According to HSE06 on r2SCAN geometries, an O atom (bonded to 3 In and 1 Ga; 3.85 Å from the defect) at interstitial H (charge -1; as a hydroxyl; nearest metals Zn at 2.5 Å, Zn at 2.5 Å, In at 2.6 Å, In at 2.9 Å and In at 3.0 Å) in amorphous oxide with a metal composition of In:Ga:Zn = 4:2:3 (remark: such values missed their lab check; a learned potential made the glass; it may ionize in a larger cell; metals trap two of the electrons, and in HSE06 such forms are almost never as stable as charge +1) has a quadrupole coupling C_Q of ¹⁷O of 2.99 MHz.